## fcc Al Σ9 (221)[1-10] symmetrical tilt grain boundary with Hg impurity, substituting on the most compressed Al site, one solute atom per 0.96 nm²
DFT (r2SCAN) results
remark: this method missed its lab check
segregation energy from a substitutional site in bulk Al (negative if bound): 0.03 eV

## Ti at the coincidence interface of Al(111) with Ti-terminated TiN(111), substituting for Al 3.6 Å from the interface plane, one solute atom per 0.90 nm², matched at 13:12 surface cells, rotated by 16.1°, TiN strained by -1.7% and -1.7%
DFT (r2SCAN) results
remark: not checked against measurements; an idealized interface, with no sites tried inside the TiN; may depend on the cell's size
segregation energy from a substitutional site in bulk Al (negative if bound): 0.30 eV